KAmSe2 (R-3m); r2SCAN+rVV10; first-neighbor distance r(Am–Se) 2.93 Å; first-neighbor distance r(K–Se) 3.30 Å
CaPt4Sn2 (P42/mnm); r²SCAN; width of the energy range where the principal components of Re ε differ in sign 0.00 eV; average interband contribution to Im(ε) in the 800–2500 nm range 33
AgMnO2 (C2/m); r2SCAN+U; Pugh's ratio B/G 3.38; longitudinal wave velocity 5.14 km/s; shear-wave speed c_s 2.37 km/s; average sound velocity 2.67 km/s; Debye temperature (Θ_D) 341 K; minimum lattice thermal conductivity κ_min 1.0 W/m-K
CoTa4S8 (P63/mmc); r²SCAN; N(E_F) 0.30 per eV per atom